Au2Al2C3 (R3m), at 1.5 GPa; LDA; computed energy gap 0.00 eV
ZrTiSi (P4/nmm); r2SCAN; lattice parameter a 3.827 angstrom; cell length c 7.334 angstrom; ρ 5.169 g/cc; ⟨dNN⟩ 2.618 angstrom
MgY₂Ni₄Si₃ (P-4m2), +1% biaxial strain in the (110) plane; r2SCAN; cell volume per atom 15.5 Å³/atom
Ba₂Li₆In (P-3m1); HSE06; computed energy gap 0.00 eV
layered LiCrO₂ (R-3m), +1.6% uniaxial strain along [0001], other dimensions held; PBEsol (remark: not the ground state); lowest q = 0 optical phonon frequency ν_opt (minus sign if imaginary) 210.5 cm⁻¹
GeH₄ (Pmma); mTASK (remark: doubtful); refractive index at 589 nm 0.214
C₁₂H₄I₄O₂S₄ (P-1); r²SCAN+D3(BJ); enthalpy of formation 0.02 eV atom⁻¹
Ir₇Sn (Fm-3m); PET-MAD-S 1.6 (machine-learned potential); cell volume per atom 14.7 Å³/atom
ScO2 (P42/mnm); PBEsol; cell volume per atom 12.4 Å³/atom
Ga6N2P3As (Cm); PET-OMat-S (machine-learned potential); cell volume per atom 17.9 Å³/atom
TaTiCo₆ (Pmm2), -1% biaxial strain in the (001) plane; EAM (force field); strain energy Es 2.040 meV/atom; avg. in-plane stress (+ = tension) -2.657 GPa
ordered Cd₀.₇₅Hg₀.₂₅S (Amm2), +0.75% biaxial strain in the (010) plane; r2SCAN; cell volume per atom 27.1 Å³/atom
ordered AlGeTe₀.₅Se₀.₅ (P2/m), on the lattice of Al2Si2TeSe; r²SCAN+rVV10; ⟨dNN⟩ 2.463 angstrom; ⟨dNN⟩ (Ge site, 4-fold coordination) 2.422 angstrom
Cu₂TiSeTe₂ (Cmc2₁); r2SCAN; computed energy gap 0.00 eV
LaF₂I (R-3m), +3% biaxial strain in the (0001) plane; rev-vdW-DF2; strain energy Es 17.87 meV/atom; avg. in-plane stress (+ = tension) 4.009 GPa
ordered W₀.₅Mo₀.₅O₃ (R3m); LDA; effective mass of electrons 0.85 m_0
Sr2ScIn3O8 (R-3m); PBEsol; static dielectric constant ε0 11.9
Er2CuO4 (I4/mmm); PBEsol; cell volume per atom 11.9 Å³/atom
PdHF₆ (C2/m), -1.5% biaxial strain in the (001) plane; rev-vdW-DF2; cell volume per atom 11.7 Å³/atom
MnFe₃PtNi₃ (P-4m2); LDA (remark: doubtful: it includes the strain energy of another functional's geometry); enthalpy of formation -0.01 eV atom⁻¹
V₈CrMo₃ (C2/m); PBEsol; density of states N(E) averaged over approximately EF ± 0.4 eV 1.147 states/eV per atom
Cr₃B₄ (Immm); PBEsol; density of states N(E) averaged over approximately EF ± 0.2 eV 0.644 states/eV per atom
ScSb₃Se₄Te₂ (Cm); rev-vdW-DF2; effective mass of electrons 0.27 m_0
ordered In₀.₅Al₀.₂₅Ga₀.₂₅S (C2), C2 order with 100% unlike pairs; HSE06; computed energy gap 1.15 eV